{"formula": "CaNiSi", "sg": "P4/nmm", "xc": "DFT-r2SCAN", "G-modulus [GPa]": 43, "Young's modulus (Y) [GPa]": 105}
{"formula": "Na2GaTeO4F3", "sg": "Imma, orthorhombic", "xc": "DFT-HSE06", "calculated band gap [eV]": 3.42}